{"compound": "orthorhombic MgGeO2", "space_group": "No. 62", "system": "(001) face, d_slab = 15.1 Å", "method": "PBE0@PBE", "electron affinity (EA) [eV]": 3.12}
{"compound": "silicon disulfide", "system": "2D sheet", "method": "PBE+D3", "VBM depth below vacuum [eV]": 6.61}
{"compound": "orthorhombic SnSi2Ge3", "space_group": "No. 44", "method": "PET-MAD-S 1.6 (machine-learned potential)", "E_form [eV atom⁻¹]": 0.04}
{"compound": "monoclinic VTa3O10", "space_group": "No. 6", "method": "DFT (r2SCAN)", "remark": "doubtful: it includes the strain energy of another functional's geometry", "E_form [eV atom⁻¹]": -2.90}
{"compound": "tetragonal Ga2InSb3", "space_group": "No. 119", "system": "(100) face, d_slab = 4.4 Å", "method": "PET-MAD-S 1.6 (machine-learned potential)", "surface formation energy [J m-2]": 0.43}
{"compound": "hexagonal tungsten mononitride", "space_group": "No. 187", "system": "(11-20) face, d_slab = 8.6 Å", "method": "DFT (PBE)", "surface formation energy [J m-2]": 1.66}
{"compound": "alpha-Zr", "space_group": "P63/mmc", "system": "(0001) surface, 10.2 Å film", "method": "RPBE", "density of states within about 0.2 eV of the Fermi energy [states/eV per atom]": 1.597}
{"compound": "orthorhombic MoTaC2", "space_group": "No. 44", "system": "(100) face, d_slab = 4.4 Å", "method": "DFT (PBEsol)", "work function φ [eV]": 4.15}